Cd1 Ga1 Sm1 in P6̄2m was studied in r2SCAN meta-GGA, where its width of the spectral range with hyperbolic behavior equals 0.00 eV, its chroma √(a*² + b*²) equals 3, its lightness L* equals 80, its a* value equals -3, its b* (yellowness/blueness) equals -1 and its lowest plasma energy ħω_p over all polarisations equals 1.08 eV.

HoRh3Si7 in R-3c was studied in r2SCAN meta-GGA, where its width of the spectral range with hyperbolic behavior equals 0.00 eV, its chroma √(a*² + b*²) equals 2, its lightness L* equals 75, its a* value equals 1, its b* (yellowness/blueness) equals -2 and its lowest plasma energy ħω_p over all polarisations equals 1.13 eV.

Within r2SCAN meta-GGA, Al2 Mg1 Si2 in P3̄m1 is found to have a width of the spectral range with hyperbolic behavior of 0.00 eV, a chroma √(a*² + b*²) of 7, a lightness L* of 79, an a* value of -3, a b* (yellowness/blueness) of -6 and a lowest plasma energy ħω_p over all polarisations of 1.95 eV.

Within r2SCAN+rVV10, Sc2TiIr5B2 in P4/mbm is found to have a width of the spectral range with hyperbolic behavior of 0.58 eV, a chroma √(a*² + b*²) of 0.0, a lightness L* of 76, an a* value of 0.00, a b* (yellowness/blueness) of 0.0 and a lowest plasma energy ħω_p over all polarisations of 0.85 eV.

Ti4CoAg in P4/mmm was studied in r2SCAN meta-GGA, where its width of the spectral range with hyperbolic behavior equals 0.00 eV, its chroma √(a*² + b*²) equals 3, its lightness L* equals 81.6, its a* value equals -1, its b* (yellowness/blueness) equals 2 and its lowest plasma energy ħω_p over all polarisations equals 2.60 eV.

Within r2SCAN meta-GGA, Al4 Sc5 in P6₃/mcm is found to have a width of the spectral range with hyperbolic behavior of 0.00 eV, a chroma √(a*² + b*²) of 7, a lightness L* of 77, an a* value of 5, a b* (yellowness/blueness) of 6 and a lowest plasma energy ħω_p over all polarisations of 1.61 eV.

Within r2SCAN meta-GGA, Pt1 Sb1 Te1 in P2₁3 is found to have a width of the spectral range with hyperbolic behavior of 0.00 eV, a chroma √(a*² + b*²) of 1.7, a lightness L* of 77, an a* value of -1, a b* (yellowness/blueness) of -1 and a lowest plasma energy ħω_p over all polarisations of 3.97 eV.

Y5AlTe4 in I4/m was studied in r2SCAN+rVV10, where its width of the spectral range with hyperbolic behavior equals 0.00 eV, its chroma √(a*² + b*²) equals 6, its lightness L* equals 65, its a* value equals -2, its b* (yellowness/blueness) equals 6 and its lowest plasma energy ħω_p over all polarisations equals 3.25 eV.